Interstitial Fe in wurtzite InN [P63mc] (charge +2, 4 unpaired electrons, no free-carrier scattering, 1e20 defects/cm³, averaged over directions) was studied in PBEsol (partly with r2SCAN force constants) + T-matrix and Boltzmann transport (remark: the same calculation in r2SCAN missed its lab check on dopants that give free carriers; the defect's scattering is probably a little low; leaves out scattering by the defect's spin or reorientation; the host's gap nearly or wholly closes in this functional), where its reduction of the lattice thermal conductivity at 300 K equals 55 % and its added thermal resistivity at 300 K equals 11 m K/kW.
Within r2SCAN + T-matrix and Boltzmann transport, Ca on C's site in C [Fd-3m] (charge +2, 2 unpaired electrons, no free-carrier scattering, 1e20 defects/cm³) (remark: this method missed its lab check on dopants that give free carriers; leaves out scattering by the defect's spin or reorientation; may not be converged in the phonon mesh; rough, as its spin state depends on the k-points) is found to have a reduction of the lattice thermal conductivity at 300 K of 80 % and an added thermal resistivity at 300 K of 1.7 m K/kW.
Within r2SCAN + T-matrix and Boltzmann transport, interstitial Mg in α-Ga2O3 [R-3c] (charge +2, no free-carrier scattering, 1e20 defects/cm³, averaged over directions) (remark: this method missed its lab check on dopants that give free carriers; the defect's scattering is probably a little low) is found to have a reduction of the lattice thermal conductivity at 300 K of 18 % and an added thermal resistivity at 300 K of 13 m K/kW.
Within PBEsol (partly with r2SCAN force constants) + T-matrix and Boltzmann transport, a Cr atom occupying a Zn lattice site in zincite (ZnO) (charge +1, 3 unpaired electrons, no free-carrier scattering, 1e20 defects/cm³, averaged over directions) (remark: the same calculation in r2SCAN missed its lab check on dopants that give free carriers; the defect's scattering is probably a little low; leaves out scattering by the defect's spin or reorientation; the force constants are rough; sensitive to a small gap between the defect's levels) is found to have a reduction of the lattice thermal conductivity at 300 K of 38 % and an added thermal resistivity at 300 K of 13 m K/kW.